crystal	case	functional	remark	result
clean surface of InGaZnO4 in the amorphous phase	surface Zn atom (bonded to 3 O, and to O of the adsorbate; 1.7 Å below the adsorbate-free surface's top heavy atom) beside intact adsorbed HCOOH, adsorbed at a surface density of 0.86 × 10¹⁴ per cm²	r2SCAN ΔSCF on r2SCAN+rVV10 geometries	its lab check passed, but had no case like this; one small patch, and a learned potential made the glass; its calibration, in a metal, may not carry over; at best metastable, as a reacted form is lower	core-level Zn 2p3/2 binding energy (from the vacuum level of the adsorbate-free surface, calibrated to one measured line) 1027.61 eV
ZnO(0001) (wurtzite, hydroxylated, 5.6 bridging OH/nm²)	surface Zn atom (bonded to 5 O; 1.1 Å below the adsorbate-free surface's top heavy atom; one of 2 alike) beside intact adsorbed MeOH, adsorbed at a surface density of 0.92 × 10¹⁴ per cm²	HSE06 ΔSCF on r2SCAN+rVV10 geometries	the slab has an unscreened polarization field; the slab's own field lowers the top's lines by roughly 0.2 eV against the substrate's; its calibration, in a metal, may not carry over; a bond of the surface opens	core-level Zn 2p3/2 binding energy (from the vacuum level of the adsorbate-free surface, calibrated to one measured line) 1024.34 eV
α-cristobalite SiO2(101) slab with single (Q3) silanols at a coverage of 4.9 nm⁻²	Zn atom (in C2H5Zn; bonded to C, and to O of the surface) of the adsorbed product of the step O-SiMe3* + ZnEt2 → O-ZnEt* + SiMe3Et (earlier: SiMe3(NMe2) binds at O-H and loses NMe2 as HNMe2), adsorbed at a surface density of 0.61 × 10¹⁴ per cm²	PBEsol ΔSCF on r2SCAN+rVV10 geometries	its lab check passed, but had no case like this; its calibration, in a metal, may not carry over; the product may have lower forms	core-level Zn 2p3/2 binding energy (from the vacuum level of the adsorbate-free surface, calibrated to one measured line) 1028.05 eV
amorphous Al2O3 on amorphous In3GaZn2O8	mean line of the regular Zn atoms inside the amorphous In3GaZn2O8 in a stack	PBEsol ΔSCF on HSE06 geometries	one small model of the interface	core-level Zn 2p3/2 binding energy (from the valence band maximum of amorphous In3GaZn2O8, calibrated to one measured line) 1019.92 eV
pristine rhodium (111) substrate	Zn atom (in CH3Zn; bonded to C, and to 3 Rh of the surface) of reacted ZnMe2 (split into CH3Zn (on Rh) and CH3 (on Rh)), adsorbed at a surface density of 1.01 × 10¹⁴ per cm²	RPBE ΔSCF on r2SCAN+rVV10 geometries	its lab check passed, but had no case like this; its calibration, in a metal, may not carry over; other products may be lower	core-level Zn 2p3/2 binding energy (from the Fermi level, calibrated to one measured line) 1020.79 eV
clean α-Al2O3(0001) slab	Zn atom (in CH3Zn; bonded to C, and to 2 O of the surface) of reacted ZnMe2 (split into CH3Zn (on O) and CH3 (on Al)), adsorbed at a surface density of 0.73 × 10¹⁴ per cm²	PBEsol ΔSCF on r2SCAN+rVV10 geometries	its lab check passed, but had no case like this; its calibration, in a metal, may not carry over; other products may be lower	core-level Zn 2p3/2 binding energy (from the vacuum level of the adsorbate-free surface, calibrated to one measured line) 1026.41 eV
Ir(111) with one fcc-bound O atom per four top-layer Ir atoms (2×2 periodicity)	Zn atom (in CH3Zn; bonded to C, and to 3 Ir of the surface) of reacted ZnMe2 (split into CH3Zn (on Ir) and CH3 (on Ir)), adsorbed at a surface density of 0.98 × 10¹⁴ per cm²	RPBE ΔSCF on r2SCAN+rVV10 geometries	its lab check passed, but had no case like this; its calibration, in a metal, may not carry over; other products may be lower	core-level Zn 2p3/2 binding energy (from the Fermi level, calibrated to one measured line) 1020.94 eV
(2×1)-reconstructed Si(100) surface with each dimer atom capped by one H	Zn atom (in CH3Zn; bonded to C, and to Si of the surface) of reacted ZnMe2 (split into CH3Zn (on Si) and CH3 (on Si)), adsorbed at a surface density of 0.85 × 10¹⁴ per cm²	PBEsol ΔSCF on r2SCAN+rVV10 geometries	its lab check passed, but had no case like this; its calibration, in a metal, may not carry over; other products may be lower	core-level Zn 2p3/2 binding energy (from the vacuum level of the adsorbate-free surface, calibrated to one measured line) 1027.20 eV